Compound; System; Method; Remark; Result
the gas-phase reaction TiEt3 → TiEt2 + Et; -; a collision-limit estimate on r2SCAN-D4//PBE0-D3(BJ); not checked against measurements; "log10 of an upper bound on the high-pressure rate constant in s⁻¹ at 200 °C -6.4; log10 of an upper bound on the high-pressure rate constant in s⁻¹ at 300 °C -2.0; log10 of an upper bound on the high-pressure rate constant in s⁻¹ at 400 °C 1.0"
BF3 adsorbed on bare MgO(100); coverage 0.71 per nm², intact; r2SCAN+rVV10; -; "shortest F(adsorbate)-Mg(surface) bond length 2.06 Å; shortest B(adsorbate)-O(surface) bond length 1.46 Å; largest change in B-F bond length on adsorption 0.119 Å"
third transition state in the aqueous cleavage of the Ge-O bond of Ge(OGeH3)(OH)2-OGeH3 (a cluster model of GeO2) by water; "3 further explicit waters, in pure water, associative path; at this point: H transfer"; B3LYP-D4/C-PCM; -; "distance between the central Ge and the leaving O 1.864 Å; magnitude of the imaginary vibrational frequency 589 1/cm"
amorphous phase of In-Ga-Zn-O with 1:3:2 cation stoichiometry; "O atom (bonded to 3 Zn; to 1 Ga and 3 Zn without the defect; 2.33 Å from the defect) at an O vacancy (charge +2; the missing O was bonded to 1 Ga and 2 Zn; nearest metals Zn at 2.4 Å, Zn at 2.6 Å, Ga at 2.8 Å, Ga at 3.4 Å and Ga at 3.4 Å)"; HSE06 on r2SCAN geometries; "such values missed their lab check; a learned potential made the glass"; oxygen-17 quadrupolar coupling C_Q 5.42 MHz
the aqueous cleavage of the Si-Si bond of Si(SiH3)2(OH)-SiH3 (a cluster model of silicon) by H2F3⁻; 3 further explicit waters, etchant at 1 mol/L, an alternative to the lowest path found, associative path; PBE0-D3(BJ)/SMD//B3LYP-D4; this method missed its lab check; activation free energy at 25 °C (largest rise from the reactants or any earlier minimum) 93.9 kJ/mol
amorphous InGaZnO4 with a low mass density of 5.53 g cm⁻³; "O atom (neighbours Ga at 1.92 Å (which has 4 O), Zn at 1.97 Å (4 O), Zn at 2.01 Å (4 O), In at 2.26 Å (6 O); 2.45 Å from the defect) at an O vacancy holding one H (charge -1; as H on metal; the missing O was bonded to 1 In and 2 Zn; nearest metals Zn at 1.2 Å, In at 1.9 Å, Zn at 2.1 Å, Ga at 3.1 Å and Zn at 3.7 Å)"; HSE06 ΔSCF on r2SCAN geometries; "not checked against measurements; a learned potential made the glass; metals trap two of the electrons, and in HSE06 such forms are almost never as stable as charge +1; includes a lasting rearrangement of the glass; without the cell's charged background, about 0.2 eV higher per unit of positive charge"; O 1s XPS binding energy shift vs. the mean over O atoms in the defect-free film -0.32 eV
sodium–selenium neutral-atom pair in isolation; state: lowest found, energy reference: free atoms; scalar-relativistic PBE0; not checked against measurements; "interaction energy ΔE_int at 0.2 Å 7177.8 eV; interaction energy ΔE_int at 0.25 Å 4542.2 eV; interaction energy ΔE_int at 0.3 Å 2977.7 eV; interaction energy ΔE_int at 0.35 Å 2020.7 eV; interaction energy ΔE_int at 0.4 Å 1415.6 eV; interaction energy ΔE_int at 0.45 Å 1023.5 eV"
interstitial H near the interface of h-BN on monolayer MoS2; 3.6 Å into the h-BN from interface 2, bonded to 1 N at charge +1, bonded to 2 B at charge -1; HSE06+D3(BJ); "one site in one model; shallow levels aren't counted; includes a wider rearrangement of the stack"; energetically favoured defect charge q throughout the energy gap of single-layer MoS2 1 e
a stack of orthorhombic Hf0.5Zr0.5O2 between W(001) electrodes; interface 2; r2SCAN; "one small model of the interface; the same calculation in HSE06 failed its lab check"; conduction band offset between the metal Fermi level and the oxide, E_CBM − EF 1.24 eV
interstitial H near the Si4O5N2/Si(001) interface; 2.4 Å deep in the Si from interface 1, bonds to 2 Si at charge +1 vs. 1 Si at charge -1; HSE06; "one site in one model; this method missed its lab check"; isotropic 29Si hyperfine splitting constant of the atom bearing the most spin density, in the 0 charge state -165.4 MHz
disordered RuO2 layer on Ru(0001), with 3.8 OH per nm² (a model of ruthenium's native oxide); "reaction [C4H12NSi]* + Ru(tmm)(CO)3 → [C4H12NSi]Ru(tmm)(CO)2* + CO (Ru(tmm)(CO)3 = tricarbonyl(trimethylenemethane)ruthenium) at a full inhibitor layer of bis(dimethylamino)dimethylsilane (bound by SiMe2(NMe2)2 + H* → SiC4H12N* + C2H7N; 1.9 per nm²), 1.57 nm² periodic slab model"; r2SCAN+rVV10; "not checked against measurements; an unconfirmed saddle; one patch of a glass that a learned potential made"; "ETS relative to the separated reactants 1.49 eV; Ea from the adsorbed state 2.16 eV"
amorphous In-Ga mixed oxide with a molar In-to-Ga ratio of 1:5; "In atom (neighbours O at 2.10, 2.11, 2.17, 2.18, 2.23 and 2.64 Å; nearest metal In at 3.24 Å; 3.74 Å from the defect) at an O vacancy holding one H (charge 0; as H on metal; the missing O was bonded to 1 In and 2 Ga; nearest metals Ga at 1.8 Å, Ga at 2.0 Å, In at 2.1 Å, Ga at 3.6 Å and Ga at 3.6 Å)"; r2SCAN; "not checked against measurements; a learned potential made the glass; it may ionize in a larger cell; this method's Ga and In couplings were 30 to 70% too small in two measured radicals; the isotropic part lacks core polarization; this form is never the stable one in HSE06"; "¹¹⁵In isotropic hyperfine coupling constant 139 MHz; A_min(¹¹⁵In) (hyperfine principal value of smallest magnitude) 137 MHz; principal hyperfine parameter Aii of ¹¹⁵In (second largest in magnitude) 137 MHz; principal ¹¹⁵In hyperfine coupling constant of greatest magnitude 143 MHz"
adsorbed CF2C(O)CC(CF)O on Cu(111); -; RPBE//rev-vdW-DF2; the same calculation in rev-vdW-DF2 missed its lab check; formation energy relative to H2O(g), CH4(g), HF(g) and H2(g) 14.11 eV
gas-phase reaction ReCl → Re + Cl; -; PBE0-D3(BJ); a ground state's spin is unsure; "Re-Cl bond length to the leaving ligand in the reactant 2.178 Å; total Wiberg-Mayer bond order to the leaving ligand 1.15; relaxed force constant of the bond that breaks 315 N/m; Bader charge of the leaving ligand in the reactant -0.47 e; De (frozen fragment geometries) 311 kJ/mol"
near-interfacial V_O in an amorphous HfO2/In2O3 bilayer, both layers amorphous; 2.0 Å into the amorphous HfO2 from interface 1, total charge 0, reaction: the O vacancy + H2 → 2 H on its cations; HSE06; "one path at one site in one model; the H2 is bound to the site; not checked against measurements"; relative energy of the final state (zero: separated neutral site and H2 gas molecule) 0.05 eV
non-crystalline Ta2O5 with 4.7 surface OH per nm²; reaction O-H* + AlMe2Cl → O-AlMeCl* + CH4 (first ligand exchange), 1.27 nm² simulation cell; RPBE//r2SCAN+rVV10; "not checked against measurements; includes a rearrangement after desorption; one patch of a glass that a learned potential made"; desorption energy of the gaseous product -0.79 eV